| crystal | symmetry | case | functional | result |
|---|---|---|---|---|
| Ti₃ZnC₂ MAX phase | - | neutral vacant C site (Va_C), 48 atoms per supercell, pure elements as reference | DFT-r2SCAN | formation energy 2.70 eV |
| CoPdNi | No. 12 | (100) slab, 5.3 Å thick film | DFT-HSE06 | density of states within about 0.2 eV of the Fermi level 0.268 states/eV per atom; spin polarisation near the Fermi level -4.88 %; largest spin moment on one atom 2.303 μB |